Simulation summary

formula & space group & theory & calculated band gap [eV] \\
\hline
orthorhombic Li$_2$K$_2$GeSe$_4$ & Fddd, no. 70 & HSEsol & 2.24 \\